Compound & System & Theory & Remark & 2D stress along the metal-oxygen chain axis (positive if tensile) [N/m] & 2D stress along the halogen-bridged axis (positive if tensile) [N/m] \\
\hline
2D NbOBr$_{2}$ (monolayer, NbOI$_{2}$ prototype) & at +4% strain along the halogen-bridged axis with the other axis held, relaxed from a polar start & PBEsol & not checked against measurements & 0.24 & 2.46 \\
single-layer NbOI$_{2}$ with the NbOI$_{2}$ structure & at +2% strain along the metal-oxygen chain axis with the other axis held, relaxed from a polar start & r2SCAN & not checked against measurements & 1.43 & 0.09 \\
an NbOI2-type monolayer of NbOCl2 & at +1% biaxial strain, relaxed from a polar start & r2SCAN+rVV10 & not checked against measurements & 1.14 & 0.78 \\